Calculated properties

[DFT-HSE06] Sn4Si3Ge (P3m1), -0.75% biaxial strain in the (0001) plane: theoretical Eg (direct) = 0.874 eV, energy difference ΔE with respect to the unstrained lattice = 1.592 meV atom⁻¹, average in-plane stress (σxx + σyy)/2 (tensile > 0) = -1.189 GPa
[mTASK] ZnSe, +1.2% shear strain between [110] and [001]: theoretical Eg (direct) = 2.922 eV [lab value: unstrained ZnSe (F-43m): band gap = 2.8 eV (bulk)]
[r2SCAN+rVV10] rhombohedral Pb3MgSe2Te2 (R3m): theoretical Eg (direct) = 0.992 eV
[r2SCAN0] monoclinic C7H12Cl6N6O6 (C2), at 2 GPa: theoretical Eg (direct) = 6.319 eV
[GW (G0W0 from HSE06)] tetragonal TaCs2OBr5 (I4mm): theoretical Eg (direct) = 4.956 eV
[HSE06@PBE] monoclinic HgKSe (C2/m): theoretical Eg (direct) = 1.433 eV
[GW (G0W0 from r2SCAN)] orthorhombic CS2 (Cmce): theoretical Eg (direct) = 6.225 eV
[sX-LDA] orthorhombic TiZr3Se8 (Cmmm), -1.5% uniaxial strain along [010]: theoretical Eg (direct) = 0.203 eV
[B3PW91] monoclinic GaK3H2F4 (C2/m): theoretical Eg (direct) = 7.605 eV
[DFT-HSE06] trigonal AlInAs2 (P3m1): theoretical Eg (direct) = 1.135 eV
[DFT-HSE06] tetragonal ScKSe2 (P4/mbm): theoretical Eg (direct) = 1.785 eV
[DFT-HSE06] rhombohedral Ga2In5Sb7 (R3m): theoretical Eg (direct) = 0.157 eV